Calculated properties

Fe replacing La in A-lanthanum oxide (charge +3, spin 2, about C1 symmetry, nucleus: La with 7 O at 2.31 to 2.71 Å, 6.01 Å from the atom with the most spin) was studied in DD-PBE0 on HSE06 geometries (remark: hardly checked against measurements for such a metal; this charge is never the stable one; a lower, rearranged state exists; the isotropic part lacks core polarization), where its ¹³⁹La isotropic hyperfine coupling constant equals 1.01 MHz and its b(¹³⁹La) (A∥ = a_iso + 2b) equals 8.54 MHz.